Compound, Symmetry, Method, Surface energy per unit area [J/m2]
(311)-oriented Zr5N2 surface, C2/c, r²SCAN, 2.1